{"compound": "wz-CoO(0001) with 5.7 bridging OH nm⁻², as a model of the native oxide on cobalt", "system": "reaction C4H9S* + H2O → BuSH + OH* at a full inhibitor layer of butanethiol (bound by BuSH + OH* → C4H9S* + H2O; 5.7 per nm²), 1.40 nm² supercell, gas pressure 10 Pa", "method": "transition-state theory on r2SCAN+rVV10", "remark": "this method missed its lab check on layers' densities and losses; includes a rearrangement of the surface; may be too slow, as its settled product isn't used", "k_B T² d ln k/dT for the reaction from the adsorbed state at 250 °C [eV]": 0.21, "log10(A / s⁻¹) for the reaction from the adsorbed state at 250 °C": 12.9, "log10 of the rate constant from the adsorbed state in s⁻¹ at 250 °C": 10.9}
{"compound": "bare tungsten(110)", "system": "reaction AlCl3 → AlCl2* + Cl* at a full inhibitor layer of aniline (bound by aniline → C6H6N* + ½ H2; 2.7 per nm²), less one molecule per cell,, 1.48 nm² supercell, gas pressure 10 Pa", "method": "transition-state theory on rev-vdW-DF2//r2SCAN+rVV10", "remark": "not checked against measurements; with estimated vibrations", "k_B T² d ln k/dT for the reaction from the adsorbed state at 250 °C [eV]": 0.15, "log10 of the rate constant from the adsorbed state in s⁻¹ at 250 °C": 11.6, "log10 of the back-reaction rate constant in s⁻¹ at 250 °C": 11.5, "log₁₀ of the forward reaction rate per surface site (s⁻¹) at 250 °C, back reaction ignored": 4.3}